Within DFT-r2SCAN, C_O in the TiN(001)/m-HfO2(010)/TiN(001) stack with 3.7 excess O per nm² (monoclinic HfO2 region, 9.9 Å away from the last atomic plane of the electrode at interface 1, bonded to 3×Hf, 9.4×10¹³ cm⁻²) (remark: one site in one model) is found to have a defect charge state with EF aligned to the electrode Fermi level of -1 e, a Bader electron transfer from the defect to the electrode of -0.42, a Bader charge of the C atom of -1.48 e and a closest-neighbor bond length of the C atom, to Hf of 2.060 Å.
Within LAK, H on O's site in a stack of amorphous HfO2 and amorphous SiO2 between TiN(001) electrodes with 1.7 more O per nm² (10.9 Å from the electrode's outer plane at interface 1 (with the amorphous HfO2) and 1.3 Å from the boundary between the oxides, in the amorphous HfO2, at a site bonded to 3 Hf, 8.6×10¹³ per cm²) (remark: one site in one model; another charge is nearly as low) is found to have a defect charge state with EF aligned to the electrode Fermi level of -1 e.
Mg on Al's site in a stack of amorphous Al2O3 between Mo(110) electrodes with 6.2 more O per nm² (9.4 Å from the electrode's outer plane at interface 2, in the amorphous Al2O3, at a site bonded to 4 O, 8.9×10¹³ per cm²) was studied in LAK (remark: one site in one model), where its defect charge state with EF aligned to the electrode Fermi level equals -1 e, its Bader electron transfer from the defect to the electrode equals -0.46 and its Bader charge of the Mg atom equals 1.74 e.
Within LAK, V_O in an Mo(110)/m-HfO2(010)/Mo(110) stack (monoclinic HfO2 region, 9.2 Å away from the last atomic plane of the electrode at interface 1, bonded to 4×Hf, 9.4×10¹³ cm⁻²) (remark: one site in one model) is found to have a defect charge state with EF aligned to the electrode Fermi level of 0.00 e and a Bader electron transfer from the defect to the electrode of 0.00.